We ran rev-vdW-DF2 on an ordered monolayer of the thiol C11H24S (R-SH → RS* + ½ H2, R = undecyl) on bare Ir(111) (4.49 molecules per nm², 2 per cell) (remark: not checked against measurements; a thicker slab probably binds a little more strongly) and found that its reaction energy per molecule relative to the uncoated surface and gas-phase molecules (negative = favorable) is -2.59 eV and its grafting energy per unit area from the vapour onto the ungrafted surface (negative = favourable) is -11.6 eV/nm².

We ran HSE06 on the vacancy-Al pair (V_{O}–Al_{Y}) in C-type Y₂O₃ (charge -1, spin 1/2, on the Y site with 6 O at a mean 2.28 Å, about C1 symmetry, nucleus: Y with 5 O at 2.18 to 2.34 Å, 4.12 Å from the atom with the most spin) and found that its spin-up minus spin-down electron count in the atom's Voronoi cell is 0.201 electrons, its s contribution to the site's PAW-sphere spin magnetisation is 0.016 electrons, its p-projected spin magnetization within the atom's PAW sphere is 0.041 electrons, its integrated d spin density inside the atomic PAW sphere is 0.056 electrons and its f-orbital spin population in the atom's PAW sphere is 0.002 electrons.

We ran r2SCAN molecular dynamics on the recoil ejection of SiF(NH2) from the surface of non-crystalline Si₃N₄ with NH₂ and NH, rearranged, then with added HF at an areal density of 3.4 nm⁻² (SiF(NH₂) with 2 Si-N bonds to the surface given 14.58 eV of translational energy straight out along the normal, its Si starting 2.02 Å under the highest atom, single run in a 1.16 nm² cell at 0 K) (remark: a learned potential made the glass) and found that its force on the SiF(NH₂) group directed back towards the surface at 8.08 fs is 7.47 eV/Å, its force on the SiF(NH₂) group directed back towards the surface at 16.67 fs is 8.25 eV/Å, its force on the SiF(NH₂) group directed back towards the surface at 29.27 fs is 7.52 eV/Å, its force on the SiF(NH₂) group directed back towards the surface at 47.19 fs is 3.33 eV/Å, its force on the SiF(NH₂) group directed back towards the surface at 81.17 fs is 0.23 eV/Å and its force on the SiF(NH₂) group directed back towards the surface at 119.64 fs is 0.05 eV/Å.

We ran optB88-vdW//rev-vdW-DF2 on the reaction Ru(acac)2(CO)2* + H* → Ru(acac)(CO)2* + Hacac* on Al/Ru-terminated RuAl(110) (Hacac: acetylacetone (enol), acac: acetylacetonate) (remark: this method puts whole depositions too far uphill) and found that its ΔE of reaction with adsorbates at infinite separation is -0.73 eV.

We ran RPBE on VSi₂ (P6₂22) (C40-type, [10-10] tensile loading, transverse and shear stresses relaxed) (remark: the same calculation in r2SCAN missed its lab check) and found that its ideal tensile strength σ_ideal at the first Cauchy stress maximum is 23.5 GPa.

When one As atom filling a monovacancy 4.4 Å beneath the Ru(10-11) surface is calculated with BEEF-vdW on rescaled rev-vdW-DF2 geometries (remark: the same calculation in rev-vdW-DF2 missed its lab check on pure metals), the substitution energy of As for Ru (As referenced to gas-phase AsH₃ minus 3/2 H₂, Ru to solid Ru) is 0.02 eV.

We ran DD-PBE0 on HSE06 geometries on Mg on Si's site next to P on Si's site in 4H-SiC (P63mc) (4H polytype, charge +1, spin 1, on the quasi-cubic site of Si and the quasi-cubic site of Si, about C1 symmetry) and found that its spin population summed over all C atoms is 1.82 electrons, its spin population summed over all Mg atoms is 0.10 electrons, its spin population summed over all P atoms is 0.00 electrons and its spin population summed over all Si atoms is 0.08 electrons.

When a Si atom (bonded to 1 H at 1.46 Å and 3 O at 1.60 to 1.64 Å; bonded to the added H; 1.0 Å into the amorphous SiO2 from the interface) at interstitial H (charge -1; 2.3 Å into the amorphous SiO2 from the interface) in a stack of amorphous HfO2 on amorphous SiO2 is calculated with r2SCAN ΔSCF on HSE06 geometries (remark: atoms' shifts narrowly missed their lab check; one small model of the interface; the frozen core made Si's shifts 12% too large in test molecules), the silicon 2p binding energy minus its average over the interior of the amorphous SiO₂ lacking the defect is -1.79 eV.

We ran rev-vdW-DF2//r2SCAN+rVV10 on the removal of one surface atom as NH3(g) on initially unpassivated NbN(100) with hydrogen adsorbed to an areal density of 15.5 atoms/nm² (simulation cell with a 0.78 nm² cross-section parallel to the surface) (remark: not checked against measurements; a rebuilt layer, which a real surface needn't reach; an upper bound) and found that its minimum removal energy over the sites sampled, any ligands coming from the surface is 1.43 eV.

We ran ωB97M-V//r2SCAN+rVV10 on the reaction Sr(OiPr)* + F* + iPrOH(g) → Sr(OiPr)2* + HF(g) at a top Sr atom (originally bonded to 7 F) on SrF₂(111) facet (simulation cell with a 1.29 nm² cross-section parallel to the surface) (remark: not checked against measurements) and found that its reaction energy of the ligand's uptake is 0.66 eV.

When a near-interface Si dangling bond with three O neighbours in SiO₂/Si(001) (model 3) (3.6 Å into the amorphous SiO2 from interface 2, total charge 0, reaction: Si• + HF → Si-F + H) is calculated with HSE06 (remark: one path at one site in one model; not checked against measurements), the reaction energy ΔEr with non-interacting reactants and non-interacting products is -0.99 eV.

When the vacancy-Ti pair (V_{O}–Ti_{Zr}) in monoclinic ZrO₂ (charge -1, spin 1/2, on the O site with 3 Zr at a mean 2.09 Å, about C1 symmetry, nucleus: O with 3 Zr at 2.12 to 2.26 Å and 1 Ti at 2.18 Å, 2.18 Å from the atom with the most spin) is calculated with r2SCAN on HSE06 geometries, the spin-up minus spin-down electron count in the atom's Voronoi cell is 0.019 electrons.